First-principles data

Compound & Symmetry & System & Functional & Remark & Result \\
\hline
amorphous Ga-Zn oxide (Ga:Zn = 5:1) & - & O atom (bonded to 3 Ga at 1.86 to 1.89 Å), defect-free, quenched sample 8 & r²SCAN & such values missed their lab check; a learned potential made the glass & oxygen-17 quadrupolar coupling C_Q 5.55 MHz; electric field gradient asymmetry parameter 0.23 \\
extra H atom at the dangling bond of a C atom bound to three Si atoms near the interface in model 4 of SiO$_2$ on the (0001) and (000-1) faces of 4H-SiC & - & 0.9 Å deep in 4H-SiC, interface 2, C-face (000-1) 4H-SiC/SiO$_2$ & HSE & one site in one model; a lower structure may be missing; this method missed its lab check & energy change on passivation with the atomic chemical potential set by H$_2$ molecules and the Fermi level at the center of the 4H-SiC bandgap (negative if energy is released) -2.14 eV \\
wurtzite gallium mononitride & #186 & pair made of a Fe atom occupying a Ga lattice site and a Li atom occupying a Ga lattice site, charge-state-specific ground-state geometry & r²SCAN & not checked against measurements & V$_{rel}$ (q = -1, E$_F$ = VBM) 0.7 Å³; relaxation volume in charge state -1 with the Fermi level at the conduction band minimum -5.1 Å³; gradient of formation energy against tensile biaxial strain, (001) plane, charge -1, p-type limit (E$_F$ at VBM) 0 meV/%; lowest slope of formation energy vs. tensile strain among defect orientations, uniaxial stress along [100], charge -1, Fermi level at the valence band maximum -16 meV/%; formation energy change per unit tensile strain under [100] uniaxial stress, highest value over orientations, q = -1, E$_F$ at the valence band maximum 8 meV/% \\
amorphous TiO2 & - & reaction Ti-O + CH3OH → Ti-OCH3 + H-O of one molecule with one Ti-O bond, at one 2.08 Å bond picked for a low transition state, with the attacked Ti bonded to 5 O, and the leaving O to 2 Ti at an angle of 143° to the bond & r²SCAN+rVV10 & a learned potential made the glass & zero-point vibrational energy correction for the pre-reactive complex with respect to the separated molecule and glass 0.13 eV \\
bare CoSi2(111), ending in a Si-Co-Si trilayer & - & ordered monolayer of the amine C4H11N (R-NH2 → RNH2*, R = butyl), Γ = 3.28 molecules nm⁻², 2/cell & rev-vdW-DF2 & not every molecule is bonded to the surface & number of gauche dihedrals in the tail chains 0 per cell; mean count of surface attachment bonds 0.5 per molecule; length of the bond between the molecule's nitrogen atom and the surface silicon atom 1.93 angstrom \\
hydroxylated m-ZrO$_2$(001) surface at a bridging OH coverage of 7.5 nm⁻² & - & band of the O-H stretch of weakly hydrogen-bonded OH bonded to two Zr (one mode per cell) at the reacting site after the step O-H* + MoO2Cl2 → O-MoO2Cl* + HCl, supercell cross-section 1.1 nm² & r²SCAN+rVV10 & not checked against measurements; the product may have lower forms & absolute IR intensity A per cell (E-field perpendicular to the surface) 36 km/mol \\
RuAl & Pm-3m & I trapped at a vacancy of Al, I next to 8 Ru and 6 Al, including the vacancy's formation, I taken from HI with release of H2, removed Al referred to the pure element & r²SCAN+rVV10 on rescaled r²SCAN geometries & not checked against measurements & E$_{sol}$ (no ZPE) 3.24 eV; ZPE-corrected solution energy (ZPE from r2SCAN) 3.26 eV \\
amorphous Hf2Si2O5N2 & - & reaction Hf-N + H2 → Hf-H + H-N of one molecule with one Hf-N bond, at one 2.05 Å bond picked for a low product, with the attacked Hf bonded to 3 N and 3 O, and the leaving N to 1 Si and 2 Hf at angles of 116° and 130° to the bond & PBE0-D3(BJ) on r²SCAN+rVV10 geometries & a learned potential made the glass; the attacked bond doesn't fully break & theoretical zone-center band gap of the transition-state supercell 4.94 eV; theoretical E$_g$(Γ) of the product cell 4.97 eV \\
reaction MoH2Cp2* → MoH2(Cp)* + (Cp)* on Si-terminated Mo5Si3(110) & - & - & harmonic transition-state theory on rev-vdW-DF2 & this method missed its lab check on barriers; the saddle has no imaginary mode on a rigid slab; DFT didn't follow the whole path & log10 of the forward rate coefficient in s⁻¹ at 200 °C 10.8; log10 of the forward rate coefficient in s⁻¹ at 300 °C 11.2; log10 of the forward rate coefficient in s⁻¹ at 400 °C 11.6; log10(k$_{rev}$/s⁻¹) at 300 °C, per site at unit coverages -2.1; log10 of the reaction probability per incident gas molecule at 300 °C 0.0 \\
amorphous Ga-Zn oxide (Ga:Zn = 1:2) & - & O atom (bonded to 1 Ga and 2 Zn; 2.90 Å from the defect) at interstitial H (charge -1; as H on metal; nearest metals Ga at 1.6 Å, Zn at 2.9 Å, Zn at 3.1 Å, Ga at 3.2 Å and Zn at 3.4 Å) & LAK on r²SCAN geometries & such values missed their lab check; a learned potential made the glass; usually not the lowest form at this charge & oxygen-17 quadrupolar coupling C_Q 5.01 MHz \\
gas-phase protolysis Pt(acac)2 + (CH3)2NNH2 → Pt(CH3N(CH3)NH)(acac) + Hacac & - & Hacac: acetylacetone (enol), acac: acetylacetonate & transition-state theory with Eckart tunneling on r²SCAN-D4//ωB97X-D3(BJ) & the same calculation in ωB97M-V missed its lab check on rates; part of the path wasn't followed, so the barrier may be higher & log10 k at 100 °C (high-pressure limit, k in cm³ molecule⁻¹ s⁻¹) -26.2; log10 k at 200 °C (high-pressure limit, k in cm³ molecule⁻¹ s⁻¹) -23.9; log10 k at 300 °C (high-pressure limit, k in cm³ molecule⁻¹ s⁻¹) -22.4; log10 k at 400 °C (high-pressure limit, k in cm³ molecule⁻¹ s⁻¹) -21.3 \\
hydroxylated (101) face of α-cristobalite SiO$_2$ with 4.9 OH nm⁻² present as single silanols & - & band of the symmetric Ru-C stretch of CH bonded to two C and Ru (one mode per cell) at the reacting site before the step O-Ru(C5H5)* + HCOOH → O-Ru(O2CH)* + CpH (earlier: RuCp2 binds at O-H and loses Cp as CpH), supercell cross-section 1.6 nm² & GGA-PBEsol & not checked against measurements; less sure, as it couples to atoms that were held; rough, from few k-points & integrated IR absorption intensity per cell, summed over both in-plane polarisations 8.0 km/mol \\
4H-SiC(11-20) with 22.4 O per nm² adsorbed onto the initially bare surface & - & removal of one surface atom as SiO(g), 1.07 nm^2 surface supercell & RPBE//r²SCAN+rVV10 & not checked against measurements; a lower structure may exist; a rebuilt layer, which a real surface needn't reach; an upper bound & minimum removal energy over the sites sampled, any ligands coming from the surface 5.39 eV \\
the reaction N2H4* → NH2NH* + H* on Mo(321) precovered with 12.6 NH per nm² & - & 1.11 nm² cell & rev-vdW-DF2 & this method missed its lab check on clean surfaces' barriers; any barrier to entering the layer is left out & transition-state energy relative to the gas-phase reactant -0.47 eV \\
InN:C (P6₃mc) with [C] = 8.9×10²⁰ cm⁻³ (2.78% of In sites) & - & periodic array of neutral dopants, at the undoped r2SCAN lattice, lowest competing form, site symmetry 3m & r²SCAN & not checked against measurements & energy relative to the preferred form with site symmetry m 0.51 eV; mean nearest-neighbour distance of carbon 1.930 angstrom; shortest C nearest-neighbor distance 1.419 angstrom; length of the longest bond between carbon and its nearest neighbours 3.465 angstrom; magnitude of the C off-centring from the lattice site 0.61 angstrom \\
Mg monomer on bare InAs(110) & - & - & HSE06+D3(BJ)//r²SCAN+rVV10 & the same calculation in r2SCAN+rVV10 missed its lab check on metal adatoms; the adatom is metastable, as it's lower once it enters or rearranges the surface & adsorption energy referenced to the isolated gas-phase atom (negative if bound) -1.620 eV \\
vacancy-compensated ZrO$_2$:Al (space group Pca21, 6.25 at.% Al on a cation basis, 1.56% of O sites empty, dopants filling neighboring cation planes ⊥ c in turn) & - & lowest unconstrained ferroelectric switching pathway identified for 32 f.u., Zr$_{30}$Al$_2$O$_{63}$ supercell, zero external stress & r²SCAN+rVV10 & not checked against measurements & ferroelectric switching energy barrier 28.1 meV per formula unit \\
SiH$_3$CH$_3$ on Si-precovered (17.7 nm⁻²), Si-terminated Mo$_3$Si(110) & - & cell cross-section 1.35 nm^2 & optB88-vdW//rev-vdW-DF2 & the same calculation in rev-vdW-DF2 missed its lab check on clean surfaces; the search may have missed a lower arrangement of the layer & adsorption energy (negative values indicate binding) -0.50 eV \\
amorphous mixed oxide of indium, gallium and zinc in the atomic proportions 3:2:1 & - & In atom (neighbours O at 2.12, 2.14, 2.15 and 2.19 Å; H at 1.76 Å; nearest metal Ga at 3.15 Å; 1.76 Å from the defect) at interstitial H (charge -1; as H on metal; nearest metals In at 1.8 Å, Zn at 2.1 Å, Ga at 2.7 Å, Zn at 3.1 Å and Ga at 3.5 Å) & HSE06 on r²SCAN geometries & such values missed their lab check, which had only other elements; a learned potential made the glass; usually not the lowest form at this charge & C_Q (e²qQ/h) of ¹¹⁵In -193 MHz; electric field gradient asymmetry parameter 0.42 \\
BN (boron nitride) & #216 & Mg atom occupying a B lattice site, net magnetization 1 μB (q = 0), 0 μB (q = -1) & HISS & such values missed their lab check & effective phonon energy ħΩ in charge state 0, along the 0/-1 configuration coordinate 107 meV; energy released on relaxing charge state -1 from the equilibrium geometry of charge state 0 to its own 0.67 eV; electron–phonon coupling strength (Huang–Rhys factor) in charge state -1, from the geometry of charge state 0 5.3; effective phonon energy ħΩ in charge state -1, along the 0/-1 configuration coordinate 118 meV; PL band width W(0 K) for electron capture by the 0 state 0.70 eV \\
CF$_2$ on clean amorphous HfO$_2$ & - & associative (non-dissociative) adsorption at 0.84 nm⁻² & r²SCAN+rVV10 & one small patch, and a learned potential made the glass; at best metastable, as a reacted form is lower in r2SCAN+rVV10 & Q$_{Bader}$(adsorbate), net -0.15 e; adsorption-induced vacuum level shift 0.31 eV \\
a Se vacancy with added O near the interface of amorphous Al2O3 on monolayer WSe2 & - & 1.6 Å into the monolayer WSe2 from interface 1 & HISS & one site in one model; includes a wider rearrangement of the stack; not checked against measurements & E$_{bind}$ of O (isolated-atom reference, positive = stable against loss of the atom), same charge 0 with and without the atom 7.03 eV; E$_{bind}$ of O (isolated-atom reference, positive = stable against loss of the atom), same charge -1 with and without the atom 6.13 eV; binding energy relative to a free O atom, positive if bound, Fermi level at the valence-band top of 1L WSe$_2$ 7.03 eV; binding energy (positive if bound) relative to a free O atom, Fermi level at mid-gap of monolayer WSe$_2$ 7.03 eV \\
diamond (carbon) & - & substitutional S, charge +1, spin 1/2, about C3v symmetry, nucleus: C with 3 C at 1.52 to 1.53 Å and 1 S at 1.82 Å, 1.82 Å from the atom with the most spin & HSE & - & A$_{iso}$(¹³C) 187 MHz; dipolar ¹³C hyperfine coupling constant T (A∥ = a$_{iso}$ + 2T) 16.6 MHz; atomic spin population (Voronoi partitioning) 0.145 electrons; s-projected spin magnetization within the atom's PAW sphere 0.026 electrons; spin-up minus spin-down p occupation in the atom's PAW sphere 0.091 electrons \\
amorphous indium zinc oxide with an atomic In:Zn ratio of 1:2 & - & Zn atom (bonded to 4 O; 3.52 Å from the defect) at an O vacancy holding one H (charge +1; as H on metal; the missing O was bonded to 4 Zn; nearest metals Zn at 1.8 Å, Zn at 1.8 Å, Zn at 2.0 Å, Zn at 2.4 Å and Zn at 3.1 Å) & HSE06 on r²SCAN geometries & such values missed their lab check; a learned potential made the glass & C_Q(⁶⁷Zn) 32.6 MHz \\